{"formula": "AlLa2Ca", "sg": "P4/mmm, tetragonal", "xc": "r2SCAN", "maximum spin moment within an atomic sphere [μB]": 0.15}
{"formula": "TcHfSr2O6", "sg": "Fm-3m, cubic", "xc": "r2SCAN", "maximum spin moment within an atomic sphere [μB]": 1.62}
{"formula": "PuNp2Tl3Se6", "sg": "C2/m, monoclinic", "xc": "r2SCAN+rVV10", "maximum spin moment within an atomic sphere [μB]": 4.88}
{"formula": "Ti3Zn2Ga", "sg": "P4/mmm", "xc": "r2SCAN", "maximum spin moment within an atomic sphere [μB]": 0.73}
{"formula": "Ga2Ir3Fe3", "sg": "Pmmm, orthorhombic", "xc": "r2SCAN", "maximum spin moment within an atomic sphere [μB]": 3.23}
{"formula": "Ti5Bi", "sg": "Cmmm", "xc": "r2SCAN", "maximum spin moment within an atomic sphere [μB]": 1.24}
{"formula": "WMg2CuO6", "sg": "P2_1/c, monoclinic", "xc": "r2SCAN+U", "maximum spin moment within an atomic sphere [μB]": 0.68, "min E(other magnetic orders) − min E(altermagnetic orders) [meV per magnetic atom]": -7.5}
{"formula": "Ag5Y2F12", "sg": "C2/m, monoclinic", "xc": "r2SCAN", "maximum spin moment within an atomic sphere [μB]": 0.44}
{"formula": "MgWPt6", "sg": "P4/mmm", "xc": "r2SCAN", "maximum spin moment within an atomic sphere [μB]": 0.10}
{"formula": "MnCd2S3", "sg": "Cm, monoclinic", "xc": "r2SCAN", "maximum spin moment within an atomic sphere [μB]": 4.22}
{"formula": "MnCaF4", "sg": "P4/nbm, tetragonal", "xc": "r2SCAN+U", "maximum spin moment within an atomic sphere [μB]": 4.23}
{"formula": "In5CoCe", "sg": "P4/mmm, tetragonal", "xc": "r2SCAN", "maximum spin moment within an atomic sphere [μB]": 1.06}
{"formula": "Cu3LaSr2O7", "sg": "Pmmm, orthorhombic", "xc": "r2SCAN", "maximum spin moment within an atomic sphere [μB]": 0.40}
{"formula": "Ga4Pd2CoY", "sg": "R-3m, rhombohedral", "xc": "r2SCAN", "maximum spin moment within an atomic sphere [μB]": 1.50}
{"formula": "Cs4RhO5", "sg": "I4", "xc": "r2SCAN", "maximum spin moment within an atomic sphere [μB]": 1.11}
{"formula": "Tl5FeBr8", "sg": "I-4", "xc": "r2SCAN+U+rVV10", "maximum spin moment within an atomic sphere [μB]": 3.89}